First-principles data

ωB97X-D3(BJ) run on gaseous Se(NHMe)2⁺, doublet, cation of: bis(methylamido)selenium finished: shortest center-to-ligand Se-N distance = 1.767 angstrom, largest Se–N separation between centre and ligand = 1.785 angstrom, angle N-Se-N = 96 deg
ωB97X-D3(BJ) run on gaseous Se(NH2)(NEtMe)⁻, doublet, in loosely held pieces, anion of: amido(ethylmethylamido)selenium (remark: the ion is at best metastable) finished: shortest selenium–nitrogen distance = 1.940 angstrom